Simulation summary

According to r2SCAN+rVV10, the reaction Si-Si + NH3 → Si-NH2 + H-Si of one molecule with one Si-Si bond in SiOₓ glass (x = 1.5, simulated as Si$_{44}$O$_{66}$) (at one 2.42 Å bond picked for a low transition state, with the attacked Si bonded to 2 O and 2 Si, and the leaving Si to 2 O and 2 Si at angles of 102°, 111° and 117° to the bond, with the molecule beside it, before it reacts) (remark: the glass is a bond-switching model) has a distance from the attacked Si to the leaving Si of 2.44 Å, a distance from the attacked Si to the molecule's N of 2.06 Å, a distance from the molecule's N to the transferred H of 1.02 Å and a distance from the leaving Si to the transferred H of 3.06 Å. According to LAK + Boltzmann transport with a constant mean free path, BaPdSn$_3$ in I4mm, No. 107 (r2SCAN-relaxed structure) (remark: the same calculation in r2SCAN missed its lab check; a component's sign depends on the scattering that is assumed) has an ordinary weak-field Hall coefficient at 295 K (negative if electron-like) (field along a) of -0.443 ×10⁻¹⁰ m³/C, an ordinary weak-field Hall coefficient at 295 K (negative if electron-like) (field along c) of 5.82 ×10⁻¹⁰ m³/C and an ordinary weak-field Hall coefficient at 295 K (negative if electron-like) (averaged over directions) of 1.65 ×10⁻¹⁰ m³/C. According to PBEsol ΔSCF on r2SCAN+rVV10 geometries, an O atom (bonded to O and Si of the surface) of adsorbed atomic O on amorphous SiO2 with 4.1 OH per nm² (coverage 0.69 per nm²) (remark: not checked against measurements; one small patch, and a learned potential made the glass; the surface is metastable, as it has a lower form; a bond of the surface opens; less sure, as electrons probably drifted into a level that the hole pulls down) has a core-level O 1s binding-energy shift (relative to O bonded to 2 H in gaseous H2O) of -0.60 eV. According to CCSD(T)//ωB97X-D3(BJ), the gas-phase dissociative electron attachment e⁻ + ZnH(tBu) → ZnH + tBu⁻ (remark: not checked against measurements) has a thermochemical threshold energy at 0 K of 2.82 eV. According to PBE0-D3(BJ)//ωB97X-D3(BJ), the gas-phase dissociation AsCl2(NEtMe) → AsCl(NEtMe) + Cl (remark: not checked against measurements) has a bond dissociation energy at 0 K of 3.33 eV. According to ωB97X-D3(BJ), gaseous IrOCl⁺ (doublet, cation of: chlorooxoiridium) has a zero-point energy of 0.110 eV. At the PBEsol ΔSCF on r2SCAN+rVV10 geometries level, a surface Ru atom (bonded to 9 Ru, and to F of the adsorbate; 1.2 Å below the adsorbate-free surface's top heavy atom) beside intact adsorbed BF3 on Ru(0001) surface with a 1/4 ML p(2×2) oxygen adlayer in hcp hollow sites (surface concentration Γ = 0.99 nm⁻²) (remark: its lab check passed, but had no case like this) shows a core-level Ru 3d5/2 binding energy (from the Fermi level, calibrated to one measured line) of 279.71 eV and a core-level Ru 3d5/2 binding-energy shift (relative to the substrate's own line) of -0.28 eV. According to r²SCAN, C at the coincidence interface of Cu(111) with Ta-terminated WC-type TaN(0001) (one solute atom per 0.66 nm², matched at 4:3 surface cells, rotated by 30°, TaN strained by -0.6% and -0.6%) (remark: not checked against measurements; an idealized interface, with no sites tried inside the TaN; the two sides sheared, so it depends on the coverage) has a segregation energy from an interstitial site in bulk Cu (negative if bound) (most stable site) of -2.02 eV.